Simulation summary

Task: estimate the DFT (r2SCAN) result for an O atom (bonded to 3 In and 1 Ga; 3.08 Å from the defect) at interstitial H (charge -1; as a hydroxyl; nearest metals Zn at 2.4 Å, Zn at 2.4 Å, Ga at 2.5 Å, In at 2.9 Å and Ga at 2.9 Å) in low-density amorphous structure of InGaZnO₄ at 5.53 grams per cubic centimetre (remark: such values missed their lab check; a learned potential made the glass; metals trap two of the electrons, and in HSE06 such forms are almost never as stable as charge +1; includes a lasting rearrangement of the glass).
Answer: quadrupole coupling C_Q of ¹⁷O -2.15 MHz and field-gradient asymmetry η 0.45

Q: What does LAK on r²SCAN geometries give for an O atom (bonded to 3 In; 3.25 Å from the defect) at an O vacancy (charge 0; the missing O was bonded to 2 In and 1 Ga; nearest metals Ga at 1.8 Å, In at 2.1 Å, In at 2.6 Å, In at 3.1 Å and In at 3.2 Å) in amorphous mixed oxide of indium, gallium and zinc in the atomic proportions 10:1:1 (remark: such values missed their lab check; a learned potential made the glass; it may ionize in a larger cell)?
A: The quadrupole coupling C_Q of ¹⁷O is 3.34 MHz.

Task: estimate the HSE06 on r²SCAN geometries result for an O atom (bonded to 4 In; 3.78 Å from the defect) at interstitial H (charge -1; as a hydroxyl; nearest metals Zn at 2.5 Å, In at 2.6 Å, In at 2.8 Å, In at 2.9 Å and In at 2.9 Å) in amorphous InZnO_x (In/Zn = 5/1) (remark: such values missed their lab check; a learned potential made the glass; it may ionize in a larger cell; metals trap two of the electrons, and in HSE06 such forms are almost never as stable as charge +1; includes a lasting rearrangement of the glass).
Answer: quadrupole coupling C_Q of ¹⁷O 3.01 MHz

Q: What does HSE06 on r²SCAN geometries give for an O atom (bonded to 3 Ga and 1 Zn at 1.85 to 2.28 Å) in amorphous Ga-Zn oxide (Ga:Zn = 2:1) (defect-free, quenched sample 1) (remark: such values missed their lab check; a learned potential made the glass)?
A: The quadrupole coupling C_Q of ¹⁷O is -3.70 MHz.